We ran PBEsol on a neutral Sn-on-Y antisite in La₂Y₂Sn₂O in I4/mmm (supercell size: 35 atoms) and found that its D(E) averaged from about 0.4 eV below to about 0.4 eV above EF is 0.756 states/eV per atom.
When a neutral Na vacancy (16-fold site) in Na10SrSn12 in I-43m (46-atom cell, from the pure elements) is calculated with vdW-DF-C09 (remark: doubtful: it includes the strain energy of another functional's geometry), the defect formation enthalpy ΔHf is 1.78 eV.
When a (100)-oriented TaIr₅ surface in Cmmm (5.8 Å thick film) is calculated with BLYP, the D(E) averaged from about 0.2 eV below to about 0.2 eV above EF is 1.180 states/eV per atom.
When Zn substituting for Li in LiScTi2O6 in Pmc21 (1 in 4) is calculated with HSE06, the calculated width of the largest electronic gap close to EF is 4.268 eV, the calculated ε(lowest unoccupied) − ε(highest occupied) is 0.000 eV, the net spin magnetisation per cell is 1 μ_B and the maximum local spin moment is 0.177 μ_B.
We ran HSE06 on a (112̄0)-oriented LiRaFeF₆ surface in P312 (5.3 Å thick film) and found that its surface energy σ is 0.39 J/m2.
We ran r2SCAN on HfZrRuCo in F4̄3m and found that its atomic volume is 16.7 Å3/atom.
We ran PBEsol+DMFT on Co₄PdNi₃ in C2/m and found that its largest lasting magnetic moment of any d shell in the paramagnetic regime is 1.171 μ_B and its highest instantaneous on-site magnetic moment of the d electrons is 1.733 μ_B.
When IrCo2 in C2/m is calculated with PBEsol+SOC, the D(E) averaged from about 0.2 eV below to about 0.2 eV above EF is 1.288 states/eV per atom, the maximum local spin moment is 1.532 μ_B and the largest magnitude of the atomic orbital moment μL is 0.077 μ_B.